Computed values

Q: What does r2SCAN+rVV10 give for a shorted capacitor of polar (Pca21) Hf0.5Zr0.5O2 (001) between W(110) electrodes (8 cation planes thick, ordered alloy, bcc W strained to fit the film, abrupt single-domain model, polarization counted from cubic fluorite, with Ti in place of the metal of the electrode's first plane at its top interface, polarized away from the top interface, planes counted from the interface that the polarization points away from) (remark: not checked against measurements)?
A: The N(E_F) in cation plane 1 is 0.14 per eV per cation, the N(E_F) in cation plane 2 is 0.0057 per eV per cation, the N(E_F) in cation plane 3 is 0.00051 per eV per cation, the N(E_F) in cation plane 4 is 4.1e-05 per eV per cation, the N(E_F) in cation plane 5 is 4.9e-05 per eV per cation and the N(E_F) in cation plane 6 is 0.00055 per eV per cation.

Task: estimate the r2SCAN+rVV10 result for a short-circuited Mo(110)/Hf0.5Zr0.5O2(001)/Mo(110) capacitor with a polar Pca2_1 film (8 cation planes thick, ordered alloy, bcc Mo strained to fit the film, abrupt single-domain model, polarization counted from cubic fluorite, with W in place of the metal of the electrode's first plane at its top interface, polarized away from the top interface, planes counted from the interface that the polarization points away from) (remark: not checked against measurements).
Answer: N(E_F) in cation plane 1 0.092 per eV per cation, N(E_F) in cation plane 2 0.0062 per eV per cation, N(E_F) in cation plane 3 0.00030 per eV per cation, N(E_F) in cation plane 4 2.5e-05 per eV per cation, N(E_F) in cation plane 5 4.2e-05 per eV per cation and N(E_F) in cation plane 6 0.00060 per eV per cation

Q: What does r2SCAN+rVV10 give for a short-circuited capacitor of tetragonal P42/nmc HfO2(100) with N-terminated TiN(111) electrodes (8 cation planes thick, clamped to the polar phase's lattice, pseudocubic indices, fourfold axis in the plane along the polar phase's long axis, rock-salt TiN strained to fit the film, abrupt single-domain model, planes counted from an interface, mean of both sides) (remark: not checked against measurements; an electrode reconstructed)?
A: The N(E_F) in cation plane 1 is 0.013 per eV per cation, the N(E_F) in cation plane 2 is 8.6e-05 per eV per cation, the N(E_F) in cation plane 3 is 6.5e-06 per eV per cation and the N(E_F) in cation plane 4 is 6e-07 per eV per cation.